Calculated properties

Within r²SCAN, Si solute atom at the [001] symmetric tilt Σ5 (210) grain boundary in face-centred cubic Al (one solute per 0.89 nm² of boundary area) (remark: not checked against measurements) is found to have a free-surface segregation energy from a substitutional site in bulk Al (negative if bound) (solute at its most stable site on either fracture surface) of -0.58 eV.